{"formula": "rhombohedral As1 Ba8 Br4 P3", "sg": "R3̄m", "xc": "r2SCAN+rVV10", "avg. Bader charge (Ba) [e]": 1.37, "avg. Bader charge (As) [e]": -1.86, "avg. Bader charge (P) [e]": -1.90, "avg. Bader charge (Br) [e]": -0.85}
{"formula": "tetragonal Cu3 In1 Pd12", "sg": "P4/mmm", "xc": "r2SCAN", "calculated E_gap [eV]": 0.00}
{"formula": "orthorhombic Ca1 Pd1 Zn1", "sg": "Pnma", "xc": "r2SCAN", "imaginary part of the interband dielectric function at 3 eV": 6.7, "imaginary part of the interband dielectric function at 5 eV": 3.3}
{"formula": "LiTiO(AsO4)", "sg": "Pnma", "xc": "r2SCAN", "dE_g/dP [meV/GPa]": 6.0, "calculated band gap volume deformation potential [eV]": -0.59, "calculated change in the smallest direct energy gap per unit volumetric strain [eV]": -1.18, "K [GPa]": 97.3}